Q: What does r2SCAN on HSE06 geometries give for the titanium–fluorine complex (Ti_Zr–F_i) in m-zirconia (charge -2, spin 1/2, about C1 symmetry, nucleus: Zr with 7 O at 2.08 to 2.25 Å, 3.39 Å from the atom with the most spin) (remark: not checked against measurements)?
A: The quadrupolar coupling constant of ⁹¹Zr is -23.7 MHz.

Task: estimate the r2SCAN on HSE06 geometries result for Al on Zr's site next to interstitial H in HfZrO4 (Pc) (polar orthorhombic phase, Hf and Zr in alternate (001) planes, charge -1, spin 1/2, about C1 symmetry, nucleus: Zr with 7 O at 2.09 to 2.48 Å, with the most spin) (remark: not checked against measurements; this charge is never the stable one).
Answer: quadrupolar coupling constant of ⁹¹Zr 20.1 MHz